Calculated properties

We ran r2SCAN with semicore states on an O atom (bonded to 3 In and 1 Ga at 1.88 to 2.32 Å) in amorphous InGaZnO4 generated with a cooling rate of 270 K/ps (sample 8, generated by quenching, no defect introduced) (remark: such values missed their lab check; a learned potential made the glass; the sign means little, as η is near 1) and found that its ¹⁷O quadrupole coupling C_Q (eQV_zz/h) is -1.98 MHz.

When the gas-phase dissociation FeCpMe(CO) → FeCp(CO) + CH3 is calculated with ωB97M-V//ωB97X-D3(BJ) (remark: not checked against measurements), the bond dissociation energy (BDE) at 0 K is 1.88 eV.

When Ti migration by the vacancy mechanism in TaN [P-6m2] (on Ta's site, paired with a vacancy of Ta) is calculated with RPBE on r2SCAN geometries (remark: the same calculation in r2SCAN missed its lab check; a lower path may be missing), the diffusion activation energy at constant vacancy concentration is 3.39 eV.

We ran RPBE on rescaled r2SCAN geometries on a suspended 0.44 nm diameter [2-1-10]-oriented nanowire of Ru [No. 194] (3 atoms per unit cell, T = 300 K, transport along the wire axis) (remark: not checked against measurements) and found that its ballistic conductance is 3.41 G₀, its ballistic Landauer conductance per cross-sectional area G/A is 1.73 ×10¹⁵ S/m², its ballistic conductance per area normalized to the bulk value is 1.20, its electrical conductivity normalized to the bulk value for the same constant relaxation time is 0.806 and its relative contribution of the majority spin channel to the total ballistic conductance is 44 %.

When interstitial H in amorphous In-Ga-Zn oxide (In:Ga:Zn = 2:3:1) (174-atom sample no. 8, Fermi level at the conduction band minimum, against ½H2) is calculated with HSE06 (relaxed in HSE06) (remark: a learned potential made the glass; the activation energy is too high, to judge by measurements), the formation energy of the most stable site plus percolation barrier for migration, charge +1 is 0.47 eV.

When an adsorbed Fe monomer on graphene is calculated with r2SCAN+rVV10 (remark: this method missed its lab check on metal adatoms; functionals disagree on its spin), the adatom binding energy relative to the free atom (negative = bound) is -0.648 eV.

We ran HSE on Al on Ga's site next to interstitial O in β-Ga2O3 [C2/m] (in its lowest form at each charge) (remark: not checked against measurements) and found that its (0/2−) charge transition level above the VBM is 3.26 eV, its shift per unit pressure of the (0/-2) defect level measured from the valence band edge, ET − EV is 4 meV/GPa and its shift per unit pressure of the (0/-2) trap depth measured from the conduction band edge, EC − ET is 42 meV/GPa.

When the gas-phase reaction SiCl3OC(CH3)(CHC(CH3)(O)) → CH3CCC(CH3)O + SiCl3OH is calculated with PBE0-D3(BJ) (remark: not checked against measurements), the reaction enthalpy at 298 K is 159.5 kJ/mol and the entropy change of the reaction at 298 K and 1 bar is 223 J/(mol K).

We ran PBE0-D3(BJ) on the gas-phase reaction HfF4(NHMe2) → HfF4 + HNMe2 and found that its R(Hf-N_LG) in the reactant, LG = leaving group is 2.413 Å, its overall Wiberg-Mayer bond order between the leaving ligand and the rest of the complex is 0.31, its k_rel (relaxed force constant) of the bond undergoing dissociation is 91 N/m, its Σq_Bader over the atoms of the leaving ligand, reactant state is 0.10 e and its unrelaxed electronic dissociation energy is 146 kJ/mol.

When m-ZrO2 (P21/c) (pinned to the (001) surface mesh of the polar phase at +2% biaxial strain, own lowest-energy film orientation) is calculated with LDA (remark: not checked against measurements), the mean static dielectric constant at fixed strain is 19.3, the static out-of-plane κ at fixed strain, long and twofold axes in the film plane is 22.0, the mean electronic dielectric constant is 5.27, the smallest principal component of the clamped static dielectric tensor is 16.2, the middle eigenvalue of the static dielectric tensor at fixed strain is 19.6 and the highest principal static relative permittivity at constant strain is 22.0.

We ran r2SCAN-D4//ωB97X-D3(BJ) on the gas-phase dissociative ionization e⁻ + 1-C6H12 → CH3CH2CH2CHCHCH2 + H⁺ + 2 e⁻ (parent molecule: 1-hexene) and found that its thermodynamic threshold energy at 0 K is 16.87 eV.

When the band of the in-plane vibration of H bonded to three Mo (mixed with the up-and-down vibration of H bonded to three Mo; 2 modes per cell) at the reacting site after the step NH3 → NH2* + H* (NH3 dissociates at a bond to H) on bare Mo(110) (1.1 nm² cell) is calculated with GGA-PBEsol (remark: not checked against measurements; the product may have lower forms), the infrared band strength per cell for out-of-plane polarisation is 0.4 km/mol.

When Zn at the coincidence interface of Mo(110) with Al-terminated α-Al2O3(0001) (one solute atom per 0.77 nm², matched at 11:4 surface cells, rotated by 7.1°, Al2O3 strained by 2.4% and -3.9%) is calculated with RPBE (remark: not checked against measurements; an idealized interface, with no sites tried inside the Al2O3; the cell's two interfaces act on each other across the thin layer), the segregation energy at the most stable site, relative to a substitutional site in bulk Mo (negative = favorable segregation) is -0.91 eV.

When the reaction SiCl2(g) + Cl* → SiCl3* (insertion in a surface bond) at a surface Ge atom on Cl-covered Ge(111) (periodic surface cell, 1.25 nm²) is calculated with r2SCAN+rVV10 (remark: not checked against measurements), the activation barrier relative to the adsorbed state is 0.43 eV, the transition state energy with respect to the isolated reactants is 0.15 eV, the reverse reaction barrier is 1.84 eV and the effective energy barrier (largest climb from any state to any later state on the path) is 0.43 eV.

We ran r2SCAN+rVV10 on HfO2 in the tetragonal P42/nmc phase with 6.25% titanium substitution on the cation sublattice (Hf30Ti2O64 SQS supercell, one configuration, matched to the polar phase's (111) plane at +3% biaxial strain, own lowest-energy orientation) (remark: the tetragonal cell is distorted, and is tetragonal only on average) and found that its average AIM (Bader) charge of Ti is 2.35 e, its average AIM (Bader) charge of Hf is 2.73 e and its average AIM (Bader) charge of O is -1.35 e.

When the isolated neutral Ni–Tc diatomic system (pair energy minus the sum of the isolated-atom energies, lowest state found) is calculated with scalar-relativistic MP2 (remark: not checked against measurements), the pair potential V(r) at r = 0.3 Å is 7749.9 eV, the pair potential V(r) at r = 0.35 Å is 5203.6 eV, the pair potential V(r) at r = 0.4 Å is 3611.6 eV, the pair potential V(r) at r = 0.45 Å is 2572.6 eV, the pair potential V(r) at r = 0.5 Å is 1886.4 eV and the pair potential V(r) at r = 0.6 Å is 1017.8 eV.

We ran PBE0-D3(BJ)/SMD//B3LYP-D4 with no outer waters and a literature proton hydration energy on the ionization of [WO(OH)(H2O)4]²⁺ in water to H⁺ and the conjugate base [WO(OH)2(H2O)3]⁺ (remark: the same calculation in ωB97M-V/SMD missed its lab check; the method's mean absolute error on like measurements is 4.1 log units) and found that its acid ionization constant (pK_a) at 25 °C is -6.2.

When the gas-phase reaction WCl5 + Si(CH3)(OSiH3)3 → W(CH3)Cl4 + SiCl(OSiH3)3 (second reactant: a molecular model of a methyl; surface modeled: a low-k organosilicate) is calculated with CCSD(T)//ωB97X-D3(BJ) (remark: not checked against measurements; strong spin-orbit coupling is left out), the enthalpy of reaction at 298 K is -3.3 kJ/mol.

We ran LAK on r2SCAN geometries on an In atom (bonded to 5 O; to 6 O without the defect; 3.66 Å from the defect) at interstitial H (charge -1; as H on metal; nearest metals In at 1.8 Å, Ga at 2.0 Å, Ga at 2.6 Å, Zn at 2.8 Å and In at 3.4 Å) in amorphous In-Ga-Zn-O (In:Ga:Zn = 5:1:3) (remark: such values missed their lab check, which had only other elements; a learned potential made the glass; usually not the lowest form at this charge; the sign means little, as η is near 1) and found that its C_Q(¹¹⁵In) is -165 MHz.

We ran HSE on (Ca, Sn)-codoped w-GaN with Ca on 8.33% and Sn on 8.33% of cation sites (fully relaxed, single Ga40Ca4Sn4N48 SQS) (remark: not checked against measurements) and found that its cell length a is 3.259 Å and its lattice constant c is 5.262 Å.

When GaAs:C (F-43m, N_C = 3.4×10²⁰ cm⁻³, 1.56% of Ga sites) (periodic charge-neutral doping, pristine r2SCAN lattice constants) is calculated with r²SCAN (remark: not checked against measurements), the calculated strain-induced band-gap shift (dopant lattice strain only) is 0.050 eV.

When the reaction HfCl4 → HfCl3* + Cl* at a full inhibitor layer of butylamine (bound by BuNH2 + OH* → C4H10N* + H2O; 4.2 per nm²) on amorphous HfO2 surface bearing 6.7 OH groups per nm² (simulation cell cross-section 1.19 nm²) is calculated with optB88-vdW//r2SCAN+rVV10 (remark: not checked against measurements; from a constrained structure, not a true saddle; one patch of a glass that a learned potential made; other bonds change too), the TS energy relative to separated reactants is -1.65 eV and the TS energy on the inhibited surface relative to that on the uninhibited surface, each at its best site is 0.35 eV.

We ran r2SCAN+rVV10 on EtOH adsorbed on bare AlN(10-10) (coverage 1.08 per nm², intact) (remark: at best metastable, as a reacted form is lower in r2SCAN+rVV10) and found that its energy cost of deforming the surface to its adsorbed geometry is 0.12 eV, its deformation energy of the adsorbate is 0.10 eV, its adsorbate-slab interaction energy, excluding deformation energies is -1.97 eV and its nonlocal vdW term of the adsorption energy is -0.25 eV.

When a homonuclear pair of neutral tantalum atoms in isolation (lowest electronic state found, unrestricted calculation) is calculated with scalar-relativistic r2SCAN, the spin-squared expectation value ⟨S²⟩ at 0.4 Å is 2.01, the spin-squared expectation value ⟨S²⟩ at 0.45 Å is 2.01, the spin-squared expectation value ⟨S²⟩ at 0.5 Å is 1.01, the spin-squared expectation value ⟨S²⟩ at 0.6 Å is 0.00, the spin-squared expectation value ⟨S²⟩ at 0.7 Å is 0.00 and the spin-squared expectation value ⟨S²⟩ at 0.8 Å is 0.00.